Calculated properties

[r2SCAN+rVV10] tetragonal mercury cadmium zinc sulfide Hg2CdZnS4 [No. 82], temperature: 300: κph ∥ c (300 K, BTE, r2SCAN) = 0.67 W/m-K
[r2SCAN+rVV10] orthorhombic Cu2HgSiTe2Se2 [No. 42], temperature: 300: κph ∥ c (300 K, BTE, r2SCAN) = 0.67 W/m-K